Computed values

compound; symmetry; system; method; remark; result
HfFeNiSi2; I-4m2; -; r2SCAN meta-GGA; without LO-TO splitting; highest zone-center phonon 534 cm⁻¹
Mo₃Si₄Zr₂(0 1 0) surface; P2₁/c; 6.7 Å thin film; AM05; -; density of states within about 0.2 eV of the Fermi level 0.617 states/eV per atom
Ga₂Pt₃Sr; P6/mmm; Ga_Pt (q = 0) center, calculated in a cell of 36 atoms; r2SCAN meta-GGA; -; density of states within about 0.4 eV of the Fermi level 0.317 states/eV per atom
Ca2Pt3InGa4; P-4m2; neutral Pt vacancy (8-fold site), 30-atom cell, from the pure elements; PET-OMat-S (machine-learned potential); -; formation energy 1.7 eV
NaLiCuF6; P312; (11-20) surface, 5.0 Å film; HSE06 hybrid DFT; -; electron affinity 6.4 eV
Ag₂Si₄Y₃(0 1 0) surface; C2/m; 8.4 Å thin film; HSE12s+SOC; -; density of states within about 0.2 eV of the Fermi level 0.256 states/eV per atom
C₄Mo₂NbTi; C2/m; -; r2SCAN meta-GGA; -; formation energy -0.5 eV per atom
Co₃SiU₂; P6₃/mmc; -; r2SCAN meta-GGA; -; magnetic moment 0.4 μB per atom
CuSiY(112̄0) surface; P6₃/mmc; 8.2 Å thin film; r2SCAN meta-GGA; -; "mean distance to the nearest neighbour 2.514 Å; distance between the film's outermost nuclei 6.126 Å; shortest distance between two atoms 2.321 Å"
NaGeP; P63mc; -; r2SCAN+rVV10; -; formation energy -0.4 eV per atom
A15 PdV₃; -; Ru_Pd center, 1/8 substitution; r2SCAN+SOC; -; density of states within about 0.4 eV of the Fermi level 1.173 states/eV per atom
Bi₃Ga₃Zr₁₀; P6̄2m; Va_Bi (q = 0) center, calculated in a cell of 32 atoms; r2SCAN+SOC; -; density of states within about 0.4 eV of the Fermi level 0.720 states/eV per atom
Al₄LaO₁₂Sc₃; Im3̄m; -; DFT (PBEsol); doubtful: the cell and its end members may not have kept one structure; energy of mixing from LaAlO3 and ScAlO3 in the Pm-3m structure 8.369 meV/atom
As₂CsRh₂; I4/mmm; -; r2SCAN meta-GGA; -; volume 24 Å³ per atom
Sc5Co2As; Fmmm; neutral As-on-Co antisite, 32-atom cell; r2SCAN meta-GGA; -; density of states within about 0.4 eV of the Fermi level 0.858 states/eV per atom
Mg2Cd3Se2Te3; Imm2; neutral Te vacancy (next to 4 Mg), 30-atom cell, from the pure elements; AM05; doubtful: it includes the strain energy of another functional's geometry; formation energy 3.5 eV
CaMgIn; I4/mmm; Cd substituting for Mg, 1 in 10; OFR2; doubtful: it includes the strain energy of another functional's geometry; substitution energy -0.1 eV
BaO₆PdSb(112̄0) surface; P312; 5.3 Å thin film; r2SCAN meta-GGA; -; surface energy 1.0 J/m²
FeRh₃Sc₄; I4/mmm; -; HSE06 hybrid DFT; doubtful: it includes the strain energy of another functional's geometry; formation energy -0.9 eV per atom
Fe2Si8As3P5; P1; -; r2SCAN+rVV10; -; "onset of strong absorption (10 per μm) 2.038 eV; reflectance at 589 nm 44.91 %; refractive index at 589 nm 4.987; extinction coefficient at 589 nm 0.602; refractive index at 193 nm 1.586; extinction coefficient at 193 nm 3.135"
Ca₂GaIrO₆; C2/m; -; r2SCAN meta-GGA; -; "lattice constant a 9.358 Å; lattice constant b 5.406 Å; lattice constant c 5.462 Å"
Ge₃Nb₄Ti(1 0 1) surface; I4/mcm; 4.5 Å thin film; DFT (PBEsol); -; work function 4.1 eV
Mg2Cd3HgS6; Cm; -; DD-r2SCANH; -; "computed widest gap near the Fermi level 2.936 eV; computed gap between filled and empty levels 2.936 eV"
RhPd3; I4/mmm; (100) surface, 3.9 Å film; HSE12s; doubtful; work function 4.7 eV